Simulation summary

Formula, Symmetry, Case, Theory, Remark, Result
BaSnO3, Pm-3m, "cubic perovskite structure, in tension along [111], other stresses relaxed", PBEsol, past the first instability in r2SCAN, true stress in tension at 12.5% strain 22.5 GPa; true stress in tension at 15% strain 25.6 GPa; true stress in tension at 17.5% strain 28.2 GPa; true stress in tension at 20% strain 30.3 GPa; true stress in tension at 22.5% strain 31.6 GPa; true stress in tension at 25% strain 32.7 GPa
Ru (ruthenium metal), "P63/mmc, no. 194", "ordered substitutional alloy with Cr occupying 1/16 of the Ru sites, charge-neutral Ru15Cr cell with P-6m2 symmetry, under [0001] uniaxial tensile stress, remaining stresses zero", RPBE, -, true stress in tension at 1% strain 4.98 GPa; true stress in tension at 2.5% strain 11.9 GPa; true stress in tension at 5% strain 21.9 GPa; true stress in tension at 7.5% strain 30.1 GPa; true stress in tension at 10% strain 35.2 GPa; true stress in tension at 11.3% strain 35.4 GPa
BP (boron phosphide), "F-43m, no. 216", "stretched along [100], otherwise unconstrained", r2SCAN, -, true stress in tension at 1% strain 3.37 GPa; true stress in tension at 2.5% strain 8.41 GPa; true stress in tension at 5% strain 16.7 GPa; true stress in tension at 7.5% strain 24.7 GPa; true stress in tension at 10% strain 32.3 GPa; true stress in tension at 12.5% strain 39.4 GPa